Simulation summary

HSE06-D3//r2SCAN+rVV10 run on HBr adsorbed on α-cristobalite SiO2(101) with 4.9 single silanols per nm², coverage 0.61 per nm², intact (remark: the same calculation in r2SCAN+rVV10 missed its lab check) finished: adsorption energy (negative if bound) = -0.42 eV